Crystal; Space group; Functional; net spin moment [Bohr magnetons per atom]
VHfS2Se2; P2/m; HSE06+D3(BJ); 0.2